Calculated properties

trigonal Ga5HfO14Sm3 in P3, temperature: 300 by r2SCAN → lattice thermal conductivity in its best direction at 300 K by the Boltzmann equation in r2SCAN 1.77 W/(m K), mean lattice thermal conductivity with one isotope of each element at 300 K by the Boltzmann equation in r2SCAN 1.39 W/(m K), share of the heat-carrying phonons' scattering that is by four-phonon collisions at 300 K by the Boltzmann equation in r2SCAN 17 %, free path beyond which half of the heat is carried at 300 K by the Boltzmann equation in r2SCAN 8.0 nm, lattice thermal conductivity along a at 300 K by the Boltzmann equation in r2SCAN 1.19 W/(m K), lattice thermal conductivity along b at 300 K by the Boltzmann equation in r2SCAN 1.19 W/(m K)
monoclinic phosphorus trioxide (P4O6) in P2_1/m by r2SCAN+rVV10 → density 2.46 g/cm³, energy above competing phases 191 meV/atom, cohesive energy 4.75 eV/atom [measured: density = 2130 kg/m³ (298 K), cohesive energy = 4393.7 kJ/mol (enthalpy of atomisation at 298 K)]
Ba3Sr2Ge3 in P1 by r2SCAN → density 4.64 g/cm³, energy above competing phases 48 meV/atom, cohesive energy 3.30 eV/atom, states at Fermi level 0.35 per eV per atom
CaCu4Be in P-6m2 by r2SCAN → computed band gap 0.0 eV
hexagonal Os3Tc in P6_3/mmc by LDA → depth of absorption at 30.4 nm by TDDFT 17.1 nm, depth of absorption at 58.4 nm by TDDFT 3.6 nm, reflectance at 30.4 nm by TDDFT 1.07 %, reflectance at 58.4 nm by TDDFT 42.3 %
rhombohedral Bi2Pb3Se6 in R-3m by r2SCAN+rVV10 → density 7.89 g/cm³, energy above competing phases 4 meV/atom, cohesive energy 3.34 eV/atom
monoclinic AgLuTe2 in P2/m by r2SCAN+rVV10 → net magnetic moment 0.0 μB per atom
orthorhombic Ag2BiS4Sb in Imma by r2SCAN+D4 → density 6.51 g/cm³, energy above competing phases 35 meV/atom